Relaxed structures from a DFT study of interstitial Pd inside the layer in free-standing monolayer 2H-MoSe2

They can include metastable forms and reference structures, such as a clean host or a free molecule. Learned potentials proposed many of the starting structures, and made any amorphous part.

A slab (Mo36PdSe72, charge +2), relaxed in r2SCAN+rVV10:
109
Lattice="19.822 0 0 -9.911 17.1663 0 0 0 19" pbc="T T F"
Se -1.667 5.028 7.437
Se 4.724 16.098 7.437
Se 13.175 1.911 7.545
Se 16.556 1.887 7.515
Se 0.016 2.174 7.465
Se 14.844 4.803 7.544
Se 8.038 16.067 7.465
Se 9.871 1.918 7.612
Se 1.696 4.836 7.625
Se 8.246 4.772 7.642
Se 11.536 4.785 7.597
Se 3.331 7.638 7.637
Se 6.621 7.623 7.65
Se 9.903 7.641 7.642
Se -3.334 7.716 7.584
Se 0.025 7.711 7.596
Se 13.186 7.66 7.612
Se -4.971 10.526 7.647
Se -1.665 10.525 7.618
Se 1.646 10.495 7.611
Se 4.963 10.464 7.637
Se -0.035 13.348 7.618
Se 3.246 13.291 7.596
Se 6.572 13.281 7.625
Se -1.689 16.21 7.647
Se 1.563 16.198 7.584
Se 6.582 1.904 7.682
Se 4.965 4.734 7.68
Se 8.294 10.5 7.68
Se 11.554 10.516 7.682
Se -3.322 13.363 7.678
Se 3.287 1.823 7.79
Se -6.611 13.374 7.797
Se 9.977 13.41 7.79
Se -4.975 16.206 7.797
Se -8.262 16.216 8.003
Mo 18.465 0.785 9.036
Mo -1.616 3.269 9.125
Mo 6.273 16.933 9.125
Mo 11.559 2.862 9.24
Mo 14.857 2.868 9.158
Mo 13.213 5.727 9.24
Mo -3.317 5.784 9.209
Mo -0.005 5.803 9.241
Mo 4.884 14.27 9.241
Mo 3.244 17.148 9.209
Mo 9.889 0.007 9.274
Mo 8.257 2.87 9.309
Mo 1.658 2.965 9.303
Mo 3.317 5.745 9.31
Mo 6.613 5.725 9.317
Mo 9.91 5.724 9.287
Mo -1.656 8.614 9.26
Mo 1.665 8.61 9.28
Mo 4.969 8.577 9.306
Mo 8.261 8.578 9.317
Mo 11.555 8.582 9.308
Mo 14.85 8.6 9.274
Mo -3.296 11.444 9.314
Mo -0.002 11.446 9.281
Mo 3.288 11.421 9.28
Mo 6.595 11.422 9.31
Mo 8.173 14.249 9.303
Mo -1.647 14.301 9.314
Mo 1.624 14.294 9.26
Mo 6.65 0.013 9.36
Mo 4.963 2.849 9.377
Mo 9.926 11.446 9.377
Mo 13.226 11.403 9.36
Mo -4.895 14.272 9.421
Mo -8.157 14.293 9.581
Mo -6.543 17.085 9.581
Pd -9.352 16.846 10.086
Se 16.618 1.851 10.679
Se 9.938 1.918 10.933
Se 13.249 1.912 10.855
Se -0.037 2.05 10.917
Se 14.881 4.739 10.855
Se 11.582 4.758 10.912
Se -1.678 4.929 10.941
Se 1.631 4.859 10.948
Se 13.22 7.602 10.933
Se -3.318 7.65 10.908
Se 0 7.68 10.925
Se -1.636 10.483 10.95
Se 1.645 10.495 10.949
Se 0.016 13.343 10.95
Se 3.261 13.328 10.925
Se 6.519 13.326 10.948
Se 1.628 16.216 10.908
Se 4.805 16.157 10.941
Se 8.119 16.175 10.916
Se 6.646 1.929 11.014
Se 4.965 4.793 10.991
Se 8.277 4.776 10.966
Se 6.612 7.628 10.978
Se 9.914 7.611 10.966
Se 3.305 7.653 10.962
Se -4.922 10.445 10.982
Se 11.565 10.448 11.014
Se 4.937 10.479 10.962
Se 8.243 10.472 10.991
Se -3.222 13.306 11.021
Se -1.594 16.208 10.982
Se 3.279 1.98 11.06
Se -6.475 13.198 11.097
Se 9.836 13.338 11.06
Se -4.755 16.176 11.097
Se -7.723 15.904 11.563

A slab (Mo36PdSe72, charge +2, net moment 2 μB), relaxed in r2SCAN+rVV10:
109
Lattice="19.822 0 0 -9.911 17.1663 0 0 0 19" pbc="T T F"
Se 4.712 16.094 7.734
Se 6.657 1.928 7.841
Se 9.928 1.923 7.835
Se 13.214 1.903 7.843
Se 0.031 2.102 7.815
Se 4.999 4.804 7.84
Se 8.288 4.789 7.84
Se 11.577 4.779 7.843
Se 14.879 4.761 7.847
Se 1.703 4.906 7.801
Se -1.644 4.952 7.752
Se 6.632 7.646 7.835
Se 9.924 7.641 7.838
Se 13.212 7.634 7.836
Se -3.323 7.673 7.84
Se 0.012 7.693 7.839
Se 3.333 7.671 7.836
Se -4.959 10.493 7.836
Se -1.657 10.497 7.831
Se 1.634 10.49 7.828
Se 4.944 10.477 7.834
Se 8.259 10.493 7.838
Se 11.558 10.499 7.845
Se -6.542 13.328 7.812
Se -3.275 13.332 7.839
Se -0.02 13.335 7.83
Se 3.226 13.29 7.83
Se 6.514 13.296 7.828
Se 8.032 16.115 7.809
Se -4.792 16.174 7.776
Se -1.618 16.209 7.831
Se 1.583 16.195 7.834
Se 16.581 1.839 7.915
Se 3.371 1.938 7.881
Se 9.896 13.379 7.862
Se -8.054 16.137 7.872
Mo 9.901 0.012 9.5
Pd 0.998 0.489 9.502
Mo 18.375 0.718 9.501
Mo 5.023 2.902 9.5
Mo 8.296 2.88 9.5
Mo 11.575 2.865 9.5
Mo 14.86 2.851 9.5
Mo 1.716 3.105 9.501
Mo -1.628 3.236 9.501
Mo 9.931 5.738 9.5
Mo 13.231 5.729 9.5
Mo -3.296 5.768 9.5
Mo 0.023 5.796 9.5
Mo 3.34 5.778 9.5
Mo 6.639 5.751 9.5
Mo -1.657 8.611 9.5
Mo 1.667 8.612 9.5
Mo 4.979 8.594 9.5
Mo 8.272 8.594 9.5
Mo 11.57 8.59 9.5
Mo 14.85 8.6 9.5
Mo -3.301 11.434 9.5
Mo -0.012 11.44 9.5
Mo 3.274 11.411 9.5
Mo 6.583 11.421 9.5
Mo -6.596 11.451 9.5
Mo 9.9 11.45 9.5
Mo -8.168 14.201 9.5
Mo 4.842 14.25 9.5
Mo 8.131 14.228 9.5
Mo -4.906 14.306 9.5
Mo -1.639 14.302 9.5
Mo 1.608 14.281 9.5
Mo 6.198 16.878 9.5
Mo -6.3 17.09 9.5
Mo 3.222 17.135 9.5
Mo -3.24 17.163 9.5
Se 16.58 1.839 11.086
Se 3.372 1.938 11.121
Se 9.895 13.379 11.139
Se -8.052 16.136 11.13
Se 6.657 1.928 11.159
Se 9.928 1.923 11.165
Se 13.214 1.903 11.156
Se 0.03 2.103 11.188
Se 4.999 4.804 11.161
Se 8.288 4.789 11.161
Se 11.577 4.779 11.157
Se 14.879 4.761 11.153
Se 1.703 4.906 11.2
Se -1.645 4.953 11.248
Se 6.632 7.646 11.166
Se 9.924 7.641 11.162
Se 13.212 7.634 11.163
Se -3.323 7.673 11.16
Se 0.012 7.694 11.162
Se 3.333 7.672 11.165
Se -4.958 10.493 11.164
Se -1.657 10.497 11.169
Se 1.633 10.49 11.172
Se 4.944 10.477 11.166
Se 8.259 10.492 11.162
Se 11.558 10.499 11.156
Se -6.542 13.328 11.189
Se -3.275 13.332 11.161
Se -0.02 13.335 11.17
Se 3.226 13.29 11.17
Se 6.514 13.296 11.172
Se 8.031 16.114 11.192
Se -4.792 16.174 11.224
Se -1.618 16.209 11.169
Se 1.583 16.195 11.166
Se 4.712 16.094 11.266

A slab (Mo36PdSe72), relaxed in r2SCAN+rVV10:
109
Lattice="19.822 0 0 -9.911 17.1663 0 0 0 19" pbc="T T F"
Se 0.126 2.246 7.352
Se 8.03 15.935 7.352
Se 16.651 1.832 7.522
Se 13.22 1.891 7.5
Se 11.554 4.775 7.544
Se 14.884 4.773 7.5
Se -1.63 4.939 7.472
Se -3.31 7.687 7.545
Se 4.819 16.11 7.472
Se 1.599 16.19 7.545
Se 6.579 1.916 7.64
Se 9.888 1.91 7.561
Se 1.713 4.849 7.627
Se 8.249 4.772 7.606
Se 3.328 7.644 7.632
Se 6.614 7.627 7.639
Se 9.903 7.638 7.606
Se 13.202 7.65 7.56
Se 0.027 7.69 7.579
Se -4.975 10.528 7.591
Se -1.661 10.519 7.578
Se 1.651 10.492 7.598
Se 4.956 10.464 7.632
Se 11.542 10.512 7.64
Se -0.029 13.347 7.578
Se 3.265 13.3 7.579
Se 6.569 13.259 7.628
Se -3.338 13.372 7.619
Se -1.694 16.212 7.591
Se 4.961 4.75 7.663
Se 8.279 10.496 7.663
Se 3.309 1.832 7.767
Se -6.668 13.423 7.756
Se 9.98 13.386 7.767
Se -5.047 16.231 7.756
Se -8.459 16.329 7.948
Mo 18.977 0.489 8.727
Mo 14.902 2.841 9.127
Mo -1.566 3.086 9.122
Mo 6.456 16.981 9.122
Mo 9.901 0 9.218
Mo 11.582 2.852 9.182
Mo 9.925 5.715 9.24
Mo 13.233 5.711 9.182
Mo -3.3 5.758 9.174
Mo -0.006 5.795 9.232
Mo -4.96 8.594 9.218
Mo -1.653 8.611 9.225
Mo -0.008 11.45 9.246
Mo 1.628 14.293 9.225
Mo 4.89 14.275 9.232
Mo 3.275 17.147 9.174
Mo 6.636 0.011 9.297
Mo 4.972 2.863 9.349
Mo 8.272 2.864 9.259
Mo 1.684 2.956 9.294
Mo 6.622 5.721 9.294
Mo 3.326 5.762 9.307
Mo 1.657 8.607 9.269
Mo 4.962 8.581 9.3
Mo 8.268 8.572 9.294
Mo 11.568 8.572 9.259
Mo -3.304 11.45 9.255
Mo 3.286 11.429 9.269
Mo 6.585 11.407 9.308
Mo 9.918 11.43 9.349
Mo 13.22 11.416 9.297
Mo 8.194 14.232 9.294
Mo -1.656 14.304 9.255
Mo -4.922 14.287 9.353
Mo -8.226 14.319 9.547
Mo -6.602 17.132 9.547
Pd -9.409 16.877 10.519
Se 16.589 1.867 10.694
Se 13.267 1.908 10.807
Se 14.893 4.724 10.807
Se 9.959 1.908 10.873
Se -0.04 2.08 10.887
Se 11.606 4.745 10.853
Se 8.299 4.763 10.922
Se -1.679 4.856 10.883
Se 1.638 4.858 10.941
Se -3.313 7.634 10.861
Se 9.937 7.599 10.922
Se 13.239 7.589 10.873
Se -0.016 7.672 10.907
Se -4.929 10.452 10.916
Se -1.653 10.49 10.903
Se 1.629 10.504 10.926
Se 3.259 13.346 10.907
Se 6.524 13.32 10.941
Se 0.001 13.354 10.903
Se -1.604 16.211 10.916
Se 1.644 16.22 10.861
Se 4.867 16.194 10.883
Se 8.091 16.163 10.888
Se 6.661 1.916 10.962
Se 3.304 1.979 11.038
Se 4.978 4.796 10.974
Se 6.622 7.622 10.955
Se 3.298 7.662 10.958
Se 11.583 10.441 10.962
Se 4.925 10.48 10.958
Se 8.247 10.459 10.974
Se -6.501 13.221 11.024
Se -3.246 13.319 10.954
Se 9.85 13.318 11.038
Se -4.788 16.187 11.024
Se -7.651 15.863 11.648

A slab (Mo36PdSe72, net moment 2 μB), relaxed in r2SCAN+rVV10:
109
Lattice="19.822 0 0 -9.911 17.1663 0 0 0 19" pbc="T T F"
Se -1.656 5.021 7.442
Se 4.737 16.091 7.442
Se 13.185 1.907 7.539
Se 16.57 1.878 7.536
Se 0.032 2.147 7.495
Se 14.853 4.795 7.539
Se 8.071 16.066 7.496
Se 9.875 1.916 7.602
Se 1.692 4.84 7.616
Se 8.243 4.771 7.636
Se 11.539 4.783 7.589
Se 3.327 7.641 7.628
Se 6.615 7.625 7.647
Se 9.901 7.643 7.635
Se -3.328 7.714 7.571
Se 0.025 7.716 7.583
Se 13.189 7.657 7.602
Se -4.965 10.521 7.631
Se -1.661 10.524 7.601
Se 1.645 10.495 7.599
Se 4.956 10.464 7.627
Se -0.033 13.344 7.601
Se 3.242 13.287 7.583
Se 6.564 13.281 7.613
Se -1.682 16.207 7.631
Se 1.568 16.193 7.571
Se 6.579 1.904 7.678
Se 4.954 4.739 7.676
Se 8.285 10.507 7.674
Se 11.552 10.518 7.677
Se -3.314 13.359 7.663
Se 3.294 1.799 7.795
Se -6.595 13.367 7.776
Se 10.001 13.416 7.794
Se -4.963 16.197 7.777
Se -8.234 16.2 7.987
Mo 18.483 0.775 9.079
Mo -1.608 3.266 9.138
Mo 6.281 16.927 9.138
Mo 11.563 2.858 9.229
Mo 14.863 2.864 9.156
Mo 13.218 5.724 9.228
Mo -3.314 5.791 9.199
Mo -0.008 5.825 9.235
Mo -1.651 8.62 9.246
Mo 1.621 14.288 9.245
Mo 4.864 14.262 9.235
Mo 3.24 17.142 9.199
Mo 6.66 -0.001 9.345
Mo 9.894 0.003 9.259
Mo 8.261 2.867 9.297
Mo 1.677 2.99 9.307
Mo 6.609 5.723 9.309
Mo 9.91 5.724 9.276
Mo 3.311 5.761 9.304
Mo -4.966 8.598 9.258
Mo 1.662 8.615 9.269
Mo 4.958 8.582 9.297
Mo 8.259 8.582 9.308
Mo 11.559 8.579 9.296
Mo -6.58 11.401 9.345
Mo -3.289 11.438 9.297
Mo -0.002 11.446 9.266
Mo 3.282 11.42 9.269
Mo 6.577 11.419 9.303
Mo 8.159 14.217 9.304
Mo -1.638 14.297 9.297
Mo 4.959 2.856 9.368
Mo 9.918 11.445 9.366
Mo -4.884 14.265 9.405
Mo -8.127 14.261 9.564
Mo -6.502 17.077 9.566
Pd -9.314 16.832 10.086
Se 16.617 1.852 10.69
Se 13.25 1.905 10.845
Se 14.886 4.74 10.845
Se 9.941 1.913 10.918
Se -0.048 2.07 10.912
Se 11.585 4.757 10.897
Se -1.675 4.946 10.931
Se 13.225 7.602 10.918
Se -3.313 7.654 10.894
Se -0.001 7.692 10.916
Se -1.633 10.484 10.935
Se 1.641 10.498 10.936
Se 0.016 13.34 10.935
Se 3.25 13.322 10.916
Se 4.793 16.145 10.931
Se 1.627 16.21 10.894
Se 8.1 16.172 10.908
Se 6.645 1.924 10.995
Se 3.287 1.958 11.048
Se 4.956 4.797 10.98
Se 8.276 4.774 10.952
Se 1.628 4.873 10.953
Se 6.608 7.63 10.963
Se 9.915 7.614 10.951
Se 3.3 7.661 10.954
Se -4.914 10.441 10.965
Se 4.927 10.479 10.953
Se 8.235 10.477 10.979
Se 11.567 10.451 10.994
Se -3.214 13.3 11.002
Se 6.505 13.32 10.953
Se 9.86 13.342 11.045
Se -1.587 16.203 10.966
Se -6.456 13.191 11.087
Se -4.739 16.163 11.087
Se -7.702 15.891 11.558

A slab (Mo36PdSe72), relaxed in r2SCAN+rVV10:
109
Lattice="19.822 0 0 -9.911 17.1663 0 0 0 19" pbc="T T F"
Se -1.654 5.02 7.431
Se 4.737 16.089 7.432
Se 13.189 1.904 7.531
Se 16.573 1.875 7.509
Se 0.059 2.164 7.467
Se 14.857 4.792 7.531
Se 8.067 16.033 7.467
Se 9.877 1.915 7.604
Se 8.246 4.768 7.636
Se 11.544 4.779 7.589
Se 1.701 4.862 7.601
Se 3.327 7.65 7.622
Se 6.618 7.623 7.645
Se 9.904 7.641 7.636
Se -3.328 7.712 7.569
Se 0.023 7.718 7.58
Se 13.191 7.655 7.604
Se -4.971 10.524 7.637
Se -1.666 10.525 7.603
Se 1.639 10.498 7.596
Se 4.95 10.46 7.622
Se -0.037 13.346 7.603
Se 3.238 13.287 7.58
Se 6.551 13.262 7.601
Se -1.688 16.209 7.637
Se 1.568 16.193 7.569
Se 6.575 1.903 7.679
Se 4.955 4.734 7.678
Se 8.289 10.508 7.678
Se 11.55 10.521 7.679
Se -3.318 13.36 7.665
Se 3.279 1.795 7.801
Se -6.607 13.377 7.79
Se 9.996 13.429 7.802
Se -4.977 16.199 7.79
Se -8.206 16.182 7.934
Mo 18.518 0.753 9.018
Mo 14.878 2.855 9.144
Mo -1.596 3.243 9.11
Mo 6.305 16.927 9.11
Mo 11.57 2.854 9.227
Mo 13.224 5.719 9.227
Mo -3.308 5.784 9.193
Mo -0.002 5.819 9.226
Mo -1.653 8.619 9.244
Mo 1.62 14.288 9.244
Mo 4.871 14.258 9.226
Mo 3.248 17.139 9.193
Mo 9.896 0.001 9.26
Mo 8.261 2.866 9.298
Mo 1.673 3.014 9.293
Mo 6.612 5.722 9.308
Mo 9.914 5.72 9.277
Mo 3.309 5.772 9.298
Mo -4.965 8.596 9.26
Mo 1.662 8.618 9.266
Mo 4.958 8.581 9.294
Mo 8.261 8.579 9.308
Mo 11.56 8.579 9.298
Mo -3.292 11.44 9.3
Mo -0.005 11.447 9.266
Mo 3.278 11.418 9.266
Mo 6.566 11.415 9.298
Mo 8.137 14.21 9.293
Mo -1.642 14.297 9.3
Mo 6.654 0.005 9.35
Mo 4.954 2.847 9.37
Mo 13.233 11.401 9.35
Mo 9.922 11.452 9.37
Mo -4.885 14.264 9.408
Mo -8.142 14.285 9.574
Mo -6.531 17.075 9.574
Pd -9.339 16.838 10.11
Se 16.644 1.835 10.658
Se 13.265 1.902 10.839
Se 14.896 4.727 10.839
Se 9.946 1.913 10.917
Se -0.004 2.052 10.885
Se 11.592 4.752 10.896
Se -1.668 4.921 10.914
Se 1.634 4.889 10.947
Se -3.31 7.645 10.892
Se 13.228 7.596 10.917
Se -0.003 7.686 10.91
Se -1.635 10.482 10.935
Se 1.638 10.499 10.936
Se 0.015 13.341 10.935
Se 3.253 13.325 10.91
Se 6.494 13.306 10.947
Se 8.133 16.143 10.884
Se 1.635 16.21 10.892
Se 4.815 16.15 10.915
Se 6.642 1.926 11
Se 3.268 1.965 11.044
Se 4.953 4.797 10.975
Se 8.278 4.772 10.952
Se 6.609 7.629 10.962
Se 9.917 7.611 10.952
Se 3.299 7.666 10.952
Se -4.917 10.44 10.967
Se 4.921 10.475 10.952
Se 8.233 10.478 10.975
Se 11.564 10.451 11
Se -3.215 13.3 11.008
Se 9.843 13.353 11.044
Se -1.589 16.205 10.967
Se -6.465 13.197 11.085
Se -4.75 16.166 11.085
Se -7.707 15.894 11.569

A slab (Mo36PdSe72, charge +1, net moment 1 μB), relaxed in r2SCAN+rVV10:
109
Lattice="19.822 0 0 -9.911 17.1663 0 0 0 19" pbc="T T F"
Se -1.655 5.022 7.437
Se 4.737 16.094 7.436
Se 13.187 1.909 7.541
Se 16.567 1.883 7.517
Se 0.042 2.164 7.468
Se 14.855 4.798 7.542
Se 8.061 16.053 7.468
Se 9.879 1.918 7.609
Se 8.251 4.77 7.64
Se 11.545 4.782 7.595
Se 1.703 4.853 7.61
Se 3.334 7.645 7.629
Se 6.624 7.623 7.647
Se 9.908 7.641 7.64
Se -3.327 7.712 7.578
Se 0.028 7.716 7.588
Se 13.193 7.658 7.609
Se -4.966 10.524 7.642
Se -1.661 10.525 7.61
Se 1.647 10.497 7.603
Se 4.961 10.462 7.629
Se -0.032 13.348 7.61
Se 3.246 13.29 7.588
Se 6.563 13.27 7.61
Se -1.683 16.211 7.642
Se 1.572 16.197 7.578
Se 6.582 1.905 7.681
Se 4.965 4.736 7.678
Se 8.295 10.504 7.678
Se 11.556 10.519 7.682
Se -3.315 13.362 7.671
Se 3.288 1.809 7.797
Se -6.603 13.375 7.792
Se 9.991 13.42 7.797
Se -4.97 16.203 7.792
Se -8.233 16.201 7.971
Mo 18.492 0.771 9.033
Mo -1.598 3.257 9.121
Mo 6.295 16.927 9.121
Mo 11.569 2.859 9.236
Mo 14.87 2.863 9.155
Mo 13.223 5.724 9.236
Mo -3.308 5.783 9.203
Mo 0.002 5.814 9.235
Mo 4.881 14.263 9.234
Mo 3.252 17.145 9.203
Mo 9.897 0.006 9.268
Mo 8.264 2.869 9.304
Mo 1.67 3.001 9.299
Mo 6.617 5.724 9.312
Mo 9.916 5.723 9.283
Mo 3.319 5.76 9.304
Mo -4.964 8.598 9.268
Mo -1.65 8.617 9.252
Mo 1.668 8.614 9.273
Mo 4.968 8.58 9.299
Mo 8.266 8.579 9.312
Mo 11.562 8.581 9.304
Mo -3.289 11.442 9.307
Mo 0.001 11.447 9.273
Mo 3.288 11.42 9.273
Mo 6.586 11.418 9.304
Mo 8.151 14.225 9.3
Mo -1.639 14.3 9.306
Mo 1.627 14.292 9.252
Mo 6.657 0.008 9.354
Mo 4.963 2.852 9.373
Mo 9.925 11.448 9.373
Mo 13.236 11.403 9.355
Mo -4.886 14.269 9.414
Mo -8.141 14.288 9.577
Mo -6.53 17.078 9.576
Pd -9.34 16.839 10.095
Se 16.635 1.844 10.673
Se 9.946 1.916 10.927
Se 13.26 1.907 10.85
Se -0.013 2.048 10.902
Se 14.893 4.735 10.851
Se 11.59 4.756 10.906
Se -1.666 4.926 10.93
Se -3.309 7.648 10.901
Se 13.228 7.601 10.927
Se 0.003 7.686 10.918
Se -1.631 10.483 10.942
Se 1.646 10.498 10.941
Se 0.02 13.343 10.942
Se 3.26 13.326 10.918
Se 1.636 16.214 10.9
Se 4.815 16.152 10.93
Se 8.134 16.158 10.903
Se 6.648 1.928 11.006
Se 4.964 4.797 10.983
Se 8.282 4.775 10.959
Se 1.638 4.879 10.952
Se 6.615 7.629 10.969
Se 9.92 7.612 10.959
Se 3.308 7.661 10.956
Se -4.914 10.442 10.975
Se 4.933 10.477 10.956
Se 8.242 10.474 10.983
Se 11.569 10.451 11.006
Se -3.215 13.304 11.013
Se 6.508 13.313 10.952
Se -1.586 16.207 10.974
Se 3.279 1.972 11.05
Se -6.464 13.197 11.091
Se 9.846 13.345 11.051
Se -4.747 16.171 11.091
Se -7.712 15.9 11.564

A slab (Mo36PdSe72, charge +1, net moment 1 μB), relaxed in r2SCAN+rVV10:
109
Lattice="19.822 0 0 -9.911 17.1663 0 0 0 19" pbc="T T F"
Se 4.694 16.087 7.737
Se 6.665 1.928 7.842
Se 9.929 1.923 7.837
Se 13.212 1.901 7.844
Se 0.042 2.073 7.821
Se 5.002 4.811 7.843
Se 8.289 4.794 7.841
Se 11.578 4.782 7.845
Se 14.881 4.759 7.848
Se -1.638 4.94 7.757
Se 1.707 4.89 7.807
Se 9.924 7.65 7.84
Se 13.213 7.639 7.839
Se -3.32 7.668 7.841
Se 0.014 7.684 7.84
Se 3.332 7.672 7.835
Se 6.634 7.654 7.838
Se -4.958 10.496 7.836
Se -1.658 10.492 7.832
Se 1.631 10.484 7.83
Se 4.941 10.481 7.833
Se 8.26 10.508 7.842
Se 11.557 10.512 7.847
Se -6.545 13.339 7.826
Se -3.274 13.331 7.837
Se -0.024 13.328 7.829
Se 3.215 13.283 7.827
Se 6.513 13.308 7.841
Se 8.001 16.117 7.801
Se -4.789 16.184 7.79
Se -1.616 16.204 7.828
Se 1.577 16.189 7.834
Se 16.576 1.834 7.917
Se 3.394 1.952 7.876
Se 9.9 13.397 7.856
Se -8.04 16.151 7.863
Mo 9.899 0.006 9.5
Pd 0.985 0.463 9.505
Mo 18.368 0.703 9.502
Mo 14.859 2.848 9.5
Mo 5.034 2.907 9.501
Mo 8.3 2.885 9.5
Mo 11.576 2.866 9.5
Mo 1.743 3.082 9.502
Mo -1.623 3.218 9.501
Mo 9.933 5.745 9.5
Mo 13.233 5.731 9.5
Mo -3.292 5.763 9.5
Mo 0.025 5.79 9.501
Mo 3.34 5.786 9.501
Mo 6.644 5.758 9.5
Mo -4.968 8.602 9.5
Mo -1.654 8.606 9.5
Mo 1.667 8.607 9.5
Mo 4.975 8.599 9.5
Mo 8.275 8.605 9.5
Mo 11.569 8.599 9.5
Mo -3.299 11.434 9.5
Mo -0.014 11.435 9.5
Mo 3.269 11.409 9.5
Mo 6.576 11.425 9.5
Mo -6.592 11.454 9.5
Mo 9.9 11.473 9.5
Mo -8.185 14.235 9.501
Mo 4.816 14.248 9.5
Mo 8.151 14.248 9.501
Mo -4.89 14.308 9.5
Mo -1.638 14.297 9.5
Mo 1.601 14.273 9.5
Mo 6.186 16.873 9.5
Mo -6.319 17.111 9.501
Mo 3.21 17.131 9.5
Mo -3.222 17.161 9.5
Se 16.575 1.834 11.084
Se 3.395 1.952 11.127
Se 9.899 13.397 11.145
Se -8.036 16.149 11.143
Se 6.666 1.928 11.158
Se 9.929 1.922 11.162
Se 13.212 1.901 11.155
Se 0.04 2.076 11.184
Se 5.002 4.812 11.159
Se 8.289 4.794 11.16
Se 11.578 4.781 11.155
Se 14.881 4.759 11.151
Se -1.639 4.941 11.244
Se 1.707 4.892 11.196
Se 9.924 7.649 11.16
Se 13.213 7.638 11.16
Se -3.32 7.669 11.158
Se 0.014 7.685 11.161
Se 3.332 7.673 11.166
Se 6.634 7.654 11.163
Se -4.957 10.496 11.163
Se -1.658 10.492 11.167
Se 1.631 10.484 11.17
Se 4.941 10.481 11.167
Se 8.259 10.508 11.159
Se 11.557 10.512 11.153
Se -6.544 13.339 11.174
Se -3.273 13.331 11.163
Se -0.023 13.328 11.17
Se 3.215 13.283 11.173
Se 6.512 13.307 11.159
Se 7.999 16.116 11.201
Se -4.787 16.183 11.211
Se -1.615 16.204 11.172
Se 1.577 16.189 11.166
Se 4.693 16.087 11.263

A slab (Mo36PdSe72, charge +1, net moment 3 μB), relaxed in r2SCAN+rVV10:
109
Lattice="19.822 0 0 -9.911 17.1663 0 0 0 19" pbc="T T F"
Se -7.961 16.058 7.718
Se 6.654 1.92 7.844
Se -0.02 2.139 7.783
Se 4.985 4.799 7.843
Se 1.685 4.914 7.803
Se -1.666 4.975 7.775
Se 6.625 7.642 7.847
Se 3.326 7.673 7.848
Se -4.948 10.487 7.849
Se 1.637 10.493 7.848
Se 4.942 10.478 7.848
Se 8.255 10.492 7.846
Se 11.56 10.493 7.848
Se -6.517 13.295 7.808
Se -3.254 13.32 7.845
Se 3.231 13.294 7.85
Se 6.514 13.301 7.836
Se 9.895 13.379 7.848
Se 4.727 16.099 7.762
Se 8.054 16.129 7.821
Se -4.76 16.157 7.766
Se -1.603 16.203 7.846
Se 16.568 1.836 7.946
Se 3.355 1.919 7.861
Se 9.93 1.918 7.856
Se 13.217 1.904 7.871
Se 8.281 4.783 7.853
Se 11.574 4.775 7.865
Se 14.871 4.765 7.872
Se 9.919 7.636 7.853
Se 13.211 7.633 7.858
Se -3.326 7.684 7.86
Se 0.009 7.702 7.854
Se -1.649 10.498 7.851
Se -0.008 13.335 7.85
Se 1.595 16.195 7.858
Pd 1.042 0.483 9.311
Mo 9.906 0.007 9.521
Mo 18.404 0.749 9.514
Mo 5.008 2.889 9.491
Mo 8.287 2.874 9.511
Mo 11.571 2.863 9.523
Mo 14.858 2.859 9.529
Mo 1.692 3.093 9.48
Mo -1.641 3.259 9.521
Mo 6.628 5.743 9.508
Mo 9.923 5.735 9.516
Mo 13.223 5.731 9.523
Mo -3.311 5.789 9.523
Mo 0.013 5.809 9.512
Mo 3.328 5.774 9.504
Mo -1.656 8.616 9.521
Mo 1.666 8.615 9.516
Mo 4.974 8.592 9.512
Mo 8.268 8.592 9.51
Mo 11.564 8.591 9.513
Mo 14.85 8.606 9.52
Mo -6.59 11.438 9.504
Mo -3.294 11.433 9.516
Mo -0.006 11.441 9.52
Mo 3.278 11.413 9.518
Mo 6.584 11.424 9.509
Mo 9.904 11.453 9.496
Mo -8.154 14.224 9.452
Mo 8.139 14.233 9.498
Mo -4.886 14.293 9.493
Mo -1.631 14.296 9.516
Mo 1.615 14.281 9.522
Mo 4.848 14.251 9.517
Mo 6.222 16.89 9.519
Mo -6.308 17.053 9.461
Mo 3.23 17.135 9.525
Mo -3.235 17.155 9.504
Se 16.578 1.842 11.109
Se 3.345 1.903 11.088
Se 9.92 13.398 11.113
Se -8.081 16.146 11.088
Se 6.635 1.92 11.159
Se 9.918 1.921 11.182
Se 13.213 1.903 11.181
Se 0.012 2.099 11.151
Se 4.981 4.784 11.159
Se 8.273 4.783 11.17
Se 11.567 4.779 11.177
Se 14.871 4.77 11.179
Se 1.689 4.883 11.197
Se 6.626 7.639 11.173
Se 9.916 7.642 11.173
Se 13.205 7.641 11.18
Se -3.326 7.687 11.184
Se 0.014 7.696 11.179
Se 3.329 7.662 11.174
Se -4.959 10.501 11.18
Se -1.654 10.501 11.188
Se 1.64 10.49 11.189
Se 4.95 10.477 11.178
Se 8.265 10.5 11.164
Se 11.555 10.507 11.161
Se -6.553 13.337 11.16
Se -3.275 13.332 11.173
Se -0.015 13.336 11.19
Se 3.236 13.291 11.189
Se 6.531 13.303 11.18
Se 8.073 16.124 11.194
Se -4.811 16.167 11.209
Se -1.623 16.207 11.182
Se 1.59 16.194 11.189
Se -1.658 4.972 11.266
Se 4.733 16.096 11.282
